With r2SCAN meta-GGA, we obtain for PbGd15O24 in P1, #1 (remark: the magnetic order is undecided) a max. atomic moment of 6.85 Bohr magnetons, a magnetic polarization J of 0.00 T and a magnetic energy difference ΔE = E_other − EFM (lowest-energy other order) of -5 meV per magnetic atom.
Calculations on Y7CuIr16O48 in P31m, #157 with r2SCAN meta-GGA (remark: the magnetic order is undecided) yield a max. atomic moment of 0.66 Bohr magnetons, a magnetic polarization J of 0.03 T and a magnetic energy difference ΔE = E_other − EFM (lowest-energy other order) of -3 meV per magnetic atom.